r²SCAN+rVV10 run on Hg3PaSe2Br6 (space group C2/m) finished: m_h at 11° to [100] = 3.6 m_e, hole mass along the b-axis = 3.8 m_e, hole effective mass m_h* at 11° from the (001) normal = 20 m_e
r2SCAN run on Ca5Al (space group Cmmm) finished: absorptive part of the interband relative permittivity at 0.5 eV = 70, absorptive part of the interband relative permittivity at 0.75 eV = 45, absorptive part of the interband relative permittivity at 1 eV = 30, absorptive part of the interband relative permittivity at 1.25 eV = 24, absorptive part of the interband relative permittivity at 1.5 eV = 15, absorptive part of the interband relative permittivity at 2 eV = 9.7
r2SCAN run on MgVRh2 (space group P4/mmm) (remark: metallic, and in good metals electrons carry most of the heat) finished: K/μ = 2.30, longitudinal sound velocity = 5.65 km s⁻¹, transverse sound velocity = 2.97 km s⁻¹, mean sound speed = 3.32 km s⁻¹, T_D = 409 K, κ_ph,min = 1.1 W/(m K)
r2SCAN run on Mg8Ni (space group I4/mmm) finished: unscreened Drude plasma energy = 5.66 eV, minimum principal-axis bare plasma energy ħω_p,min = 5.52 eV, lowest plasmon energy = 11.38 eV, −ε_1/ε_2 at 633 nm = 1.2, total solar absorptance of an opaque surface = 21 %, visible light transmittance of a 10 nm film = 17 %
r²SCAN+rVV10 run on C12H14Cl2N2OS (space group P-1) finished: E_form = -0.2 eV atom⁻¹
r2SCAN run on CaPdO3 (space group P21/m) finished: hole mass along the b-axis = 1.1 m_e, hole effective mass along the a axis = 1.3 m_e
r²SCAN+rVV10 run on C15H10BrClO2S (space group P-1) finished: mean Bader charge on carbon atoms = 0.04 e, mean Bader charge on hydrogen atoms = 0.08 e, mean Bader charge on oxygen atoms = -1.24 e, mean Bader charge on sulfur atoms = 1.41 e, mean Bader charge on bromine atoms = -0.07 e, mean Bader charge on chlorine atoms = -0.25 e
r²SCAN+rVV10 run on ordered K1.5Na0.5US3 (space group C2/m) finished: density of electronic states at ε_F = 0.16 per eV per atom
r2SCAN run on Hf4InC3 (space group P63/mmc) finished: absorptive part of the interband relative permittivity at 3 eV = 12, absorptive part of the interband relative permittivity at 5 eV = 9.7
r²SCAN+rVV10 run on C6H10O3 (space group C2/c) finished: occupation n_2p per C atom = 2.8, occupied C 2p band center relative to the valence band maximum = -3.96 eV, occupation n_1s per H atom = 0.7, occupied H 1s band center relative to the valence band maximum = -4.61 eV, occupation n_2p per O atom = 4.7, occupied O 2p band center relative to the valence band maximum = -3.51 eV
r2SCAN run on Sr2PdAuIn4 (space group Amm2) finished: occupation n_5p per In atom = 2.4, normalized first moment of the occupied In 5p projected density of states about E_F = -2.55 eV
r²SCAN+rVV10 run on C11H8BrN3O (space group P-1) finished: E_form = -0.1 eV atom⁻¹
r2SCAN run on Ba2MgReO6 (space group Fm-3m) finished: occupation n_5p per Ba atom = 5.9, normalized first moment of the occupied Ba 5p projected density of states about E_F = -12.63 eV, occupation n_5d per Re atom = 4.0, normalized first moment of the occupied Re 5d projected density of states about E_F = -6.22 eV, occupation n_2p per O atom = 5.1, normalized first moment of the occupied O 2p projected density of states about E_F = -4.45 eV
r2SCAN run on Y3RhO6 (space group R-3) finished: elastic constant C15 = 0.6 GPa
r2SCAN run on BaZnAlGe2 (space group I-4m2) finished: minimum aluminum–germanium bond distance d_min = 2.59 Å, minimum zinc–germanium bond distance d_min = 2.59 Å, minimum barium–germanium bond distance d_min = 3.44 Å
r²SCAN+rVV10 shifted to the HSE06 gap run on C24H26Cl2N4O12 (space group P2/c) finished: index of refraction at 589 nm for light polarized 22° from the c-axis = 1.65, n (E ∥ b, λ = 589 nm) = 1.83, index of refraction at 45° to the a-axis for a wavelength of 589 nm = 1.96
r2SCAN run on LaAuGa2Al4 (space group P4/mmm) finished: shear modulus of elasticity = 53.3 GPa, E-modulus = 134 GPa, Poisson ratio = 0.25, mass density = 6.24 g/cc, bulk modulus = 90.8 GPa, A^U = 0.19
r2SCAN run on CoNi5Pt6 (space group Immm) finished: worst-axis ρ_0λ = 8.27 ×10⁻¹⁶ Ω m², degree of spin polarization of the current = 45 %
r2SCAN run on Tm2NiAs2 (space group P63/mmc) finished: normalized first moment of the occupied As 4p projected density of states about E_F = -3.41 eV
r²SCAN with spin–orbit coupling run on Li2PdH4 (space group I4/mmm) finished: spin-orbit-induced spin splitting in the valence band = 0.00 meV, coefficient α of the SOC-induced valence-band spin splitting = 0.00 eV Å, spin splitting of the conduction band = 0.00 meV, k-linear conduction-band spin-splitting coefficient = 0.00 eV Å
r2SCAN run on BaAu8Bi3 (space group P3m1) finished: unscreened Drude plasma energy = 2.88 eV, minimum principal-axis bare plasma energy ħω_p,min = 2.53 eV, lowest plasmon energy = 10.70 eV, −ε_1/ε_2 at 633 nm = 0.25, total solar absorptance of an opaque surface = 37 %, visible light transmittance of a 10 nm film = 19 %
r2SCAN run on Sc6RuGa2 (space group P-62m) finished: spectral width of the hyperbolic regime = 0.00 eV, mean imaginary dielectric constant ε₂ due to interband transitions at wavelengths of 800 to 2500 nm = 42
r2SCAN run on TaMo2 (space group P-3m1) finished: worst-axis ρ_0λ = 8.63 ×10⁻¹⁶ Ω m²
r²SCAN+rVV10 shifted to the HSE06 gap run on BrF3 (space group Cmc21) finished: direct-transition absorption onset at α = 1 × 10⁴ cm⁻¹ = 4.69 eV, calculated blueshift of the absorption onset from the bandgap = 0.62 eV, direct-transition absorption onset at α = 10 × 10⁴ cm⁻¹ = 6.21 eV, α at 589 nm (direct transitions only) = 0.00 per μm, ideal PCE at 0.5 μm absorber thickness (direct transitions only) = 0.0 %
r2SCAN run on L12 LaPd3 (space group Pm-3m) finished: average volume of lanthanum atoms by Bader partitioning = 18.1 Å³, average volume of palladium atoms by Bader partitioning = 18.7 Å³
HSE06 run on MgInCrO4 (space group P4122) finished: max abs(m) in Cr atomic spheres = 2.49 Bohr magnetons
r²SCAN+rVV10 run on RbCrSe2 (space group R-3m) finished: energy above the convex hull = 0.0 meV atom⁻¹, atomization energy per atom = 3.60 eV atom⁻¹, mass density = 5.03 g/cc
r2SCAN run on SrRh6Ge4 (space group P-6m2) finished: mean imaginary dielectric constant ε₂ due to interband transitions at wavelengths of 800 to 2500 nm = 36
r²SCAN+rVV10 run on CaAsSe3 (space group P21/c) finished: hole effective mass m_h* at 2° from the (001) normal = 0.95 m_e, m_h at 2° to [100] = 2.2 m_e, hole mass along the b-axis = 3.5 m_e
r2SCAN run on Zr5Ag (space group P4/mmm) finished: minimum zirconium–silver bond distance d_min = 3.03 Å, minimum Zr–Zr interatomic distance = 3.16 Å
r2SCAN run on Fr2MnS2 (space group Ibam) finished: mean-field ordering temperature = 608 K, asymptotic Curie temperature = -632 K, spin-wave bandwidth = 64 meV, max. magnon speed = 31 km s⁻¹
r2SCAN run on Ca2Pt2Zn3Ga (space group Cm) finished: absorptive part of the interband relative permittivity at 0.5 eV = 76, absorptive part of the interband relative permittivity at 0.75 eV = 47, absorptive part of the interband relative permittivity at 1 eV = 33, absorptive part of the interband relative permittivity at 1.25 eV = 28, absorptive part of the interband relative permittivity at 1.5 eV = 25, absorptive part of the interband relative permittivity at 2 eV = 15